DFT results

When the gas-phase dissociation RuI2(CO)3 → RuI(CO)3 + I is calculated with r²SCAN-D4//ωB97X-D3(BJ) (remark: not checked against measurements), the bond dissociation energy at 0 K is 2.06 eV. We ran ωB97M-V//ωB97X-D3(BJ) on the gas-phase dissociation Fe(CO)4(NCMe) → Fe(CO)4 + MeCN (NCMe: acetonitrile) (remark: not checked against measurements; the double hybrid and the other functionals disagree; a ground state's spin is unsure) and found that its bond dissociation energy at 0 K is 0.85 eV. When gas-phase AlHBr2 fragmenting into AlHBr and atomic bromine is calculated with CCSD(T)//ωB97X-D3(BJ) (remark: not checked against measurements), the bond dissociation energy at 0 K is 4.32 eV. We ran ωB97M-V//ωB97X-D3(BJ) on the gas-phase dissociation SiCl → Si + Cl (remark: not checked against measurements) and found that its bond dissociation energy at 0 K is 4.47 eV. When the gas-phase dissociation tBuI → CH3CICH3 + CH3 (parent molecule: tert-butyl iodide) is calculated with r²SCAN-D4//ωB97X-D3(BJ) (remark: not checked against measurements), the bond dissociation energy at 0 K is 3.27 eV. When gas-phase TeOBr2 fragmenting into TeBr2 and atomic oxygen is calculated with B2GP-PLYP-D3(BJ)//ωB97X-D3(BJ) (remark: not checked against measurements), the bond dissociation energy at 0 K is 3.57 eV. We ran B2GP-PLYP-D3(BJ)//ωB97X-D3(BJ) on the gas-phase dissociation CH3OO → OCH3 + O (parent molecule: methylperoxyl radical) (remark: not checked against measurements) and found that its bond dissociation energy at 0 K is 2.45 eV. When the gas-phase dissociation TaMeCl2 → TaCl2 + CH3 is calculated with B2GP-PLYP-D3(BJ)//ωB97X-D3(BJ) (remark: not checked against measurements; a ground state's spin is unsure), the bond dissociation energy at 0 K is 3.02 eV. When the gas-phase dissociation guan → (CH3)2CHNCNCH(CH3)2 + NMe2 (parent molecule: the neutral radical of the N,N'-diisopropyl-2-dimethylamidoguanidinato ligand) is calculated with r²SCAN-D4//ωB97X-D3(BJ) (remark: not checked against measurements), the bond dissociation energy at 0 K is 0.67 eV. When gas-phase CHCl2Br fragmenting into CCl2Br and atomic hydrogen is calculated with CCSD(T)//ωB97X-D3(BJ) (remark: not checked against measurements), the bond dissociation energy at 0 K is 3.97 eV. We ran ωB97M-V//ωB97X-D3(BJ) on gas-phase BCl2(NCO) fragmenting into BCl(NCO) and atomic chlorine (remark: not checked against measurements) and found that its bond dissociation energy at 0 K is 5.17 eV. We ran ωB97M-V//ωB97X-D3(BJ) on the gas-phase dissociation BF3(py) → BF3 + pyridine (py: pyridine) (remark: not checked against measurements) and found that its bond dissociation energy at 0 K is 1.00 eV.